Calculated properties

With DFT (r2SCAN), we obtain for intermetallic Cu8Ga (I4/mmm) (+2% uniaxial strain along [001], other dimensions held) a density of states within about 0.2 eV of the Fermi energy of 0.309 states/eV per atom, an E_strain of 2.298 meV/atom and an axial stress under uniaxial loading (tensile positive) of 3.450 GPa.
Calculations on ordered PbSe0.8Te0.2 (R3m) with DFT (r2SCAN) yield a volume of 39.6 A^3/atom.